Task: estimate the hybrid DFT (HSE06) result for SrPbO2 (space group #43).
Answer: computed VBM–CBM gap 2.4 eV

Task: estimate the hybrid DFT (HSE06) result for SrSO4 (space group Cmcm).
Answer: computed VBM–CBM gap 7.7 eV

Task: estimate the r2SCAN+D4 result for Ga2TiI6 (space group #14).
Answer: computed VBM–CBM gap 0.6 eV

Task: estimate the an optimally tuned hybrid with spin-orbit coupling result for ScTaO4 (space group I-4m2).
Answer: computed VBM–CBM gap 5.0 eV